Simulation summary

We ran LDA (VWN) on LuTaO4 [P-4m2] and found that its direction-averaged hole mass mh (harmonic mean) is 1.378 m_0.
When MnZn4S5 [P3m1] (-2.4% biaxial strain in the (11-20) plane) is calculated with PBEsol (remark: doubtful: the gap is so narrow that the bands may be inverted), the direction-averaged hole mass mh (harmonic mean) is 0.681 m_0.
We ran r2SCAN+rVV10 on PbZr3O4F6 [Fm-3m, No. 225] (under 12 GPa pressure) and found that its direction-averaged hole mass mh (harmonic mean) is 0.807 m_0.
We ran PBEsol on Ba2ZrSnO6 [P4/mmm, No. 123] ((001) plane strained biaxially by +1%) (remark: doubtful) and found that its direction-averaged hole mass mh (harmonic mean) is 1.129 m_0.